Simulation summary

formula & case & theory & remark & result \\
\hline
dried a-SiO2 with strained, exposed Si and 1.4 × 10¹⁴ free OH groups per cm² & gain peak (mostly the antisymmetric deformation of CH3 bonded to Si) in the infrared difference spectrum (after less before, reacting groups only, field normal to the surface, 20 cm-1 line width) of the step O-H* + SiMe3(NMe2) → O-SiMe3* + HNMe2, in-plane cell area of 1.5 nm² & r2SCAN+rVV10 & such values missed their lab check in r2SCAN+rVV10; one small patch, and a learned potential made the glass; the product may have lower forms & ν̃_harm 1447 1/cm \\
Si(110) with adsorbed H covering the rest of the surface & band of the bend of SiH bonded to Ge and two Si (2 modes per cell) at the reacting site after the step SiH4(g) → SiH3* + H* (at two bonded surface atoms (bare Ge and bare Ge)), in-plane cell area of 1.3 nm² & DFT-PBEsol & the product may have lower forms & intensity-weighted harmonic frequency ΣI_iω_i/ΣI_i 590 1/cm \\